First-principles data

Si: silicon with 2 Pd and 1 H added, in charge state +1, structure 4565ec by DFT-r2SCAN -> ΔE vs. initial structure -0.33 eV
HfO2: monoclinic HfO2 with 3 C and 1 Ti added, and 1 Hf and 1 O removed, in charge state +2, structure 3722e9 by PBEsol -> ΔE vs. initial structure -0.32 eV